DFT results

Ir on 3-plane ZnS on GaP(110); our DFT code (PBE); electron injection barrier 1.40 eV; log10 of the mid-gap state density 12.40 per eV and cm²; work of separation (WoS) 1.00 J m⁻²
Ca contact to H-passivated Si(110); our DFT code (LDA); electron injection barrier 0.624 eV; log10 of the mid-gap state density 14.63 per eV and cm²; work of separation (WoS) 2.35 J m⁻²
Ca on 1-plane CdS on InP(110); our DFT code (LDA); electron injection barrier 0.196 eV; work of separation (WoS) 1.29 J m⁻²
(110) GaP substrate covered with 1 atomic planes of AlP followed by Ti; our DFT code (r2SCAN); electron injection barrier 1.38 eV
(110) GaP substrate covered with 3 atomic planes of BeTe followed by Ag; our DFT code (PBE); electron injection barrier 1.66 eV; log10 of the mid-gap state density 13.02 per eV and cm²; work of separation (WoS) 0.741 J m⁻²; Fermi-level pinning factor S 0.33
iridium on (110)-oriented silicon capped with 2 atomic layers of ZnS; our DFT code (PBE); electron injection barrier 0.916 eV; log10 of the mid-gap state density 13.34 per eV and cm²; work of separation (WoS) 0.767 J m⁻²
Zr₃Si₅ on silicon doped at 2.5 × 10²⁰ cm⁻³ with boron occupying 1/3 of the sites in plane 2; VASP (PBE); electron injection barrier 0.211 eV; energy depth of EF within the slab's own electronic bands 0.00 eV; log10 of the p-type specific contact resistance -8.63 Ω cm²
(110)-oriented GaP covered with 1-plane Si, then H, then Ca; our DFT code (PBE); electron injection barrier 1.09 eV; log10 of the mid-gap state density 13.83 per eV and cm²; work of separation (WoS) 2.08 J m⁻²; Fermi-level pinning factor S 0.20